Simulation summary

## Ba₉Y₂Si₆O₂₄ [No. 148]
an optimally tuned hybrid (PBE-based, with a spin-orbit correction) results
computed energy difference ΔE_g between the smallest direct and fundamental band gaps using the optimally tuned (OT) hybrid: 0.13 eV

## ScGaO₃ [No. 185]
an optimally tuned hybrid (PBE-based, with a spin-orbit correction) results
computed energy difference ΔE_g between the smallest direct and fundamental band gaps using the optimally tuned (OT) hybrid: 0.12 eV